Computed values

We ran LDA on a (010) thin film of ordered Hf0.5Ti0.5Si (~10 Å thick, indexed on the ordered crystal's axes, outermost Hf replaced by Ta) and found that its density of electronic states g(E) within roughly 0.2 eV on either side of the Fermi level is 0.723 states/eV per atom and its maximum local spin moment is 0.000 μB.
We ran PBEsol on a (010) thin film of FeNiB (~8 Å thick ({100} of the parent tetragonal lattice)) and found that its density of electronic states g(E) within roughly 0.2 eV on either side of the Fermi level is 0.800 states/eV per atom, its spin polarisation near the Fermi level is -48.92 % and its maximum local spin moment is 2.406 μB.
When the (100) surface of rutile VO2 [P42/mnm] (6.8 Å film) is calculated with PBE, the density of electronic states g(E) within roughly 0.2 eV on either side of the Fermi level is 0.851 states/eV per atom.
When the (010) facet of TaW [Cmme] (6.9 Å slab) is calculated with PBEsol, the density of electronic states g(E) within roughly 0.2 eV on either side of the Fermi level is 0.974 states/eV per atom.
When an ultrathin sheet of MoReS2Se2 [Cm] (2 ML) is calculated with PBE+rVV10L, the density of electronic states g(E) within roughly 0.2 eV on either side of the Fermi level is 0.435 states/eV per atom.
When the (001) facet of gallium bismuthide (GaBi) [P4/nmm] (4.7 Å slab) is calculated with LDA (remark: doubtful), the density of electronic states g(E) within roughly 0.2 eV on either side of the Fermi level is 0.378 states/eV per atom.
When the (001) surface of ZrSi2 [Cmcm] (5.5 Å film) is calculated with PBE, the density of electronic states g(E) within roughly 0.2 eV on either side of the Fermi level is 0.518 states/eV per atom.
We ran PBEsol on the (100) facet of PtPdSi2 [Pmn2_1] (8.8 Å slab) and found that its density of electronic states g(E) within roughly 0.2 eV on either side of the Fermi level is 0.378 states/eV per atom.